Computed values

Q: What does r²SCAN give for C1 Ge1 Mn2 Ti1 [Cmcm]?
A: The max. atomic moment is 2.71 Bohr magnetons, the spontaneous magnetization is 1.01 T, the magnitude of the spin polarisation P at the Fermi energy is 8 % and the E(lowest non-FM order) − E(FM) is 6 meV per magnetic atom.